DFT results

r²SCAN+rVV10 predicts that an In4Sb3P(110) slab [Pmm2] has a surface formation energy of 0.66 J m⁻².

r2SCAN gives a Tc2GaAlSi2(103) slab [P4mm] (remark: may be polar) a surface formation energy of 2.26 J m⁻².

r²SCAN+rVV10 gives a WB2S4(01-16) slab [P3m1] (remark: may be polar) a surface formation energy of 0.92 J m⁻².

PBEsol gives the (311) surface of Bi2GeO5 [Cmc21] a surface formation energy of 0.72 J m⁻².

r2SCAN gives a Nb3CN(012) slab [Fddd] a surface formation energy of 2.27 J m⁻².

r²SCAN+D4 predicts that the (0001) surface of Ga5Bi2 [R-3m] has a surface formation energy of 0.24 J m⁻².

r²SCAN+rVV10 gives the (01-12) surface of hexagonal Sb2Te [P-3m1] a surface formation energy of 0.46 J m⁻².

r2SCAN predicts that a LaIr2B2(011) slab [Fddd] has a surface formation energy of 1.74 J m⁻².